| formula | symmetry | case | functional | remark | result |
|---|---|---|---|---|---|
| sinoite (disilicon dinitride oxide) | - | (Hᵢ–P_Si) defect complex, in the q = -2 charge state | r²SCAN | such values missed their lab check | initial-state N 1s binding-energy shift from the perfect crystal (one atom 1.7 Å from the defect's centre, the lower in value of 2 sorts there) -1.94 eV; initial-state N 1s binding-energy shift from the perfect crystal (one atom 1.7 Å from the defect's centre, the higher in value of 2 sorts there) -1.55 eV; initial-state N 1s binding-energy shift from the perfect crystal (one atom 1.8 Å from the defect's centre) -1.81 eV; initial-state O 1s binding-energy shift from the perfect crystal (one atom 2.1 Å from the defect's centre) -4.03 eV; initial-state Si 2p binding-energy shift from the perfect crystal (one atom 2.7 Å from the defect's centre) -1.42 eV; initial-state Si 2p binding-energy shift from the perfect crystal (one atom 2.9 Å from the defect's centre, the lower in value of 2 sorts there) -1.81 eV |
| beta-silicon nitride | P6₃/m | Ta_Si center, in the q = +1 charge state | r²SCAN | such values missed their lab check | initial-state N 1s binding-energy shift from the perfect crystal (mean over 2 atoms 1.9 Å from the defect's centre, the 3rd highest in value of 3 sorts there) 0.71 eV; initial-state N 1s binding-energy shift from the perfect crystal (one atom 1.9 Å from the defect's centre, the 2nd highest in value of 3 sorts there) 0.80 eV; initial-state N 1s binding-energy shift from the perfect crystal (one atom 1.9 Å from the defect's centre, the highest in value of 3 sorts there) 1.08 eV; initial-state N 1s binding-energy shift from the perfect crystal (one atom 2.9 Å from the defect's centre) 1.02 eV; initial-state N 1s binding-energy shift from the perfect crystal (one atom 3.2 Å from the defect's centre) 0.77 eV; initial-state N 1s binding-energy shift from the perfect crystal (one atom 3.4 Å from the defect's centre) 0.61 eV |
| cubic boron nitride | - | (O_N–C_N) defect complex, in the q = 0 charge state | r²SCAN | such values missed their lab check | initial-state N 1s binding-energy shift from the perfect crystal (mean over 2 atoms 2.8 Å from the defect's centre) 0.25 eV; initial-state N 1s binding-energy shift from the perfect crystal (mean over 4 atoms 3.4 Å from the defect's centre) 0.28 eV; initial-state N 1s binding-energy shift from the perfect crystal (one atom 3.8 Å from the defect's centre) 0.29 eV; initial-state N 1s binding-energy shift from the perfect crystal (one atom 3.9 Å from the defect's centre) -0.32 eV |
| wurtzite AlN | P63mc | interstitial C, charge -2 | r²SCAN | such values missed their lab check | initial-state N 1s binding-energy shift from the perfect crystal (one atom 1.5 Å from the defect's centre) -2.19 eV; initial-state N 1s binding-energy shift from the perfect crystal (one atom 2.6 Å from the defect's centre) -1.46 eV; initial-state N 1s binding-energy shift from the perfect crystal (mean over 2 atoms 2.8 Å from the defect's centre) -1.55 eV; initial-state N 1s binding-energy shift from the perfect crystal (mean over 2 atoms 3.1 Å from the defect's centre) -0.95 eV; initial-state N 1s binding-energy shift from the perfect crystal (mean over 2 atoms 3.2 Å from the defect's centre) -0.86 eV |
| wurtzite gallium nitride | P6₃mc | (O_N–As_N) defect complex, in the q = +1 charge state | r²SCAN | such values missed their lab check | initial-state N 1s binding-energy shift from the perfect crystal (mean over 2 atoms 3.5 Å from the defect's centre) 0.52 eV; initial-state N 1s binding-energy shift from the perfect crystal (one atom 3.9 Å from the defect's centre) 0.56 eV; initial-state N 1s binding-energy shift from the perfect crystal (mean over 2 atoms 4.1 Å from the defect's centre) 0.46 eV; initial-state N 1s binding-energy shift from the perfect crystal (mean over 2 atoms 4.5 Å from the defect's centre) 0.45 eV |